Computed values

Within r2SCAN, an O atom (bonded to 2 In and 1 Zn at 2.05 to 2.12 Å) in amorphous multicomponent oxide with In, Ga and Zn cations in a mole ratio of 4:1:1 (undefected host, quenched structure no. 4) (remark: such values missed their lab check; a learned potential made the glass) is found to have a nuclear quadrupole coupling constant C_Q of ¹⁷O of 4.52 MHz and a η (EFG) of 0.29. Within r2SCAN, the N_i defect in α-Al2O3 (q = -1) is found to have an atoms-in-molecules (AIM) charge of one oxygen atom 3.5 Å from the defect's center of -1.65 e and an atoms-in-molecules (AIM) charge of one aluminum atom 5.3 Å from the defect's center of 2.50 e. Within r2SCAN+rVV10, one Cu atom on free-standing monolayer h-BN with a V_B + 3 O complex (single B vacancy, 3 rim atoms replaced by O) (where the adatom comes to rest) (remark: this method missed its lab check) is found to have a vertical distance from the sheet midplane of 1.77 Å. the decomposition of adsorbed Ta(NH3)I5 to adsorbed Ta(NH3)I4 and adsorbed I on the nitrogen-terminated (10-11) face of ε-TaN was studied in harmonic transition-state theory on rev-vdW-DF2 (remark: this method missed its lab check on barriers), where its log10 of the forward rate constant in s⁻¹ at 200 °C equals 11.9, its log10 of the forward rate constant in s⁻¹ at 300 °C equals 11.9, its log10 of the forward rate constant in s⁻¹ at 400 °C equals 12.0 and its base-10 logarithm of the per-site reverse rate constant in s⁻¹ at 300 °C and unit coverages equals -18.1.